- ZrN [Fm-3m], Os migration by the vacancy mechanism, on Zr's site, paired with a vacancy of Zr: r²SCAN (remark: a structure wasn't relaxed in its final electronic state) Q_Bader(Os), lowest-energy state 0.86 e, local magnetic moment on Os in the most stable configuration 0 μ_B, ΔV_rel (ground state) -7.4 Å3, minimum Os-N distance in the ground state 2.20 Å
- trinickel silicide (Ni3Si) [Pm-3m, no. 221], additional atom of osmium, kick-out configuration on an Ni site: r²SCAN Os Bader charge -0.67 e, magnetic moment on the Os atom 0 μ_B, trace of the relaxation volume tensor 23.7 Å3, minimum Os-Ni distance 2.47 Å, minimum Os-Si distance 2.51 Å
- Ta4N3 [I4/mmm], Os on Ta's site, vacancy-ordered rock-salt structure, the lowest of the inequivalent sites: r²SCAN Os Bader charge 0.18 e, magnetic moment on the Os atom 0 μ_B, trace of the relaxation volume tensor -2.3 Å3, minimum Os-N distance 2.11 Å
- iridium (Ir) [Fm-3m, no. 225], Os(Ir): r²SCAN Os Bader charge 0.35 e, magnetic moment on the Os atom 0 μ_B, trace of the relaxation volume tensor -0.2 Å3, minimum Os-Ir distance 2.70 Å